Computed values

We ran r2SCAN on hexagonal Ru<sub>7</sub>W [#187] and found that its formation energy is 0.0 eV per atom. When In3CuSe5 (phase not stated) is measured, the band gap is 1.21 eV (ordered vacancy compound, depends on preparation). We ran HSE06 on triclinic In<sub>3</sub>CuSe<sub>5</sub> [#1] and found that its calculated E<sub>g</sub>^dir is 1.19 eV and its calculated E<sub>g</sub> (with SOC) is 1.12 eV. When orthorhombic Ag<sub>3</sub>Ca<sub>4</sub>Li [#25] is calculated with PBEsol, the average volume per atom is 27 Å³/atom. We ran r2SCAN on the (001) surface of ScMg2Ni [I4/mmm] and found that its E<sub>ad</sub> (intact H<sub>2</sub>, r2SCAN) is -0.12 eV. When monoclinic Zn<sub>2</sub>Si<sub>2</sub>AsP<sub>3</sub> [#5] is calculated with HSE06 with spin-orbit coupling where it matters, at 300 K, the valence-band DOS effective mass m<sub>d</sub>* from HSE06 is 0.46 m_e. When defect chalcopyrite zinc gallium telluride is calculated with the study of doping limits (r²SCAN+rVV10, against HSE06's band edges), the upper limit of the Fermi level under n-type doping, measured down from the CBM is 0.56 eV, the p-type dopability limit above the valence band edge is 0.33 eV and the doping limit (lesser of n-type and p-type) is 0.33 eV. We ran r²SCAN+rVV10 on tetragonal Ni<sub>12</sub>VGe<sub>3</sub> [#123] and found that its formation energy is -0.3 eV per atom. When a (010) slab of orthorhombic Ru<sub>8</sub>La<sub>3</sub>B<sub>6</sub> [#69] is calculated with r2SCAN, the E<sub>vac</sub> − E<sub>F</sub> is 3.0 eV. We ran r²SCAN+rVV10 on PaB4 [P4/mbm] (no spin) and found that its density ρ is 9.07 g/cm³, its cohesive energy (E<sub>coh</sub>) is 7.06 eV per atom and its DOS(E<sub>F</sub>) is 0.468 per eV per atom. When tetragonal W<sub>7</sub>Ti [#123] is calculated with r²SCAN+rVV10, the modulus of rigidity (G) is 137 GPa and the Young's modulus is 357 GPa. We ran r²SCANh on triclinic GaSc<sub>6</sub>Bi<sub>17</sub>O<sub>36</sub> [#1] and found that its calculated E<sub>g</sub>^dir is 3.41 eV, its calculated E<sub>g</sub> (with SOC) is 3.06 eV, its density ρ is 7.90 g/cm³ and its decomposition energy (negative if stable) is 76 meV/atom. We ran r2SCAN on GaBF4 [I-42m] and found that its average volume per atom is 15 Å³/atom.